r2SCAN+U predicts that orthorhombic CoCuF7 (No. 74) has an energy above hull (E_hull) of 21 meV per atom and a density ρ of 3.67 g/cm^3.

r2SCAN meta-GGA predicts that tetragonal Pd4Sn4Sr (No. 87) has an EFG V_zz (Sr) of 7.70 ×10²¹ V/m², an asymmetry parameter of the electric field gradient at Sr of 0.00, a magnitude of the Sr quadrupole coupling constant of 56.8 MHz, a highest-frequency Sr NQR line of 9.47 MHz, an EFG V_zz (Pd) of -3.78 ×10²¹ V/m² and an asymmetry parameter of the electric field gradient at Pd of 0.77.

r2SCAN+rVV10 predicts that CaSiSe3 (P21/c) has a m_e* of 1.00 mₑ.

r2SCAN+rVV10 gives C9H10N6O9Zn (P-1) a theoretical electronic band gap of 3.39 eV.